Crystal; Symmetry; Method; DOS at EF [per eV per atom]
PtGaCrO6; P42nm; r²SCAN; 0.078
Pd2ZrAl; P4/mmm; r²SCAN; 0.48
La4RuGa; C2/c; r²SCAN; 0.65
Gd3Ag3GeSi2; P-62m; r²SCAN; 0.097
LaZnAl; Imma; r²SCAN; 0.55
Nb2PtSe2S4; C2/m; r2SCAN+rVV10; 0.14
MnCo2Zn; Imm2; r²SCAN; 0.41
LaIrSi2; R-3m; r²SCAN; 0.37
FeCu4Zn5; P4/mmm; r²SCAN; 0.30
SrRu2Si2; I4/mmm; r²SCAN; 0.36
Ti2NbZn6; P6/mmm; r²SCAN; 0.56
CaMg6Zn6; Immm; r²SCAN; 0.30